Computed values

We ran r2SCAN+rVV10 on zinc beryllium selenide (ZnBeSe2) [I-42d] and found that its calculated band-gap energy is 3.1 eV.

When intermetallic Ca4ZnIn3 [P4/mmm] is calculated with r2SCAN, the calculated band-gap energy is 0.0 eV.

When KNa2BN2 [I4/mmm] is calculated with DD-r2SCANH, the calculated band-gap energy is 4.6 eV.

We ran DD-RSH-CAM with spin-orbit coupling on CsCuS4 [P212121] and found that its calculated band-gap energy is 3.7 eV.

When intermetallic CrAl7 [Fm-3m] is calculated with revTPSS, the calculated band-gap energy is 0.0 eV.

When lanthanum copper cadmium phosphide (LaCuCdP2) [P3m1] is calculated with r2SCAN, the calculated band-gap energy is 0.3 eV.

We ran HSE06 on CsSm2CuSe4 [Cmcm] (remark: 4f levels left out) and found that its calculated band-gap energy is 1.7 eV.

When Nb2W3 [I4/mmm] is calculated with r2SCAN, the calculated band-gap energy is 0.0 eV.

We ran HSE06 on Sr2CuO2Br [R-3m] and found that its calculated band-gap energy is 4.2 eV.

When intermetallic Nb2WMo [Immm] is calculated with r2SCAN, the calculated band-gap energy is 0.0 eV.

When Ba4Ti3O10 [Fmm2] is calculated with DD-r2SCANH with spin-orbit coupling, the calculated band-gap energy is 4.5 eV.

When Hf2BBi [P6_3/mmc] is calculated with PBEsol, the calculated band-gap energy is 0.0 eV.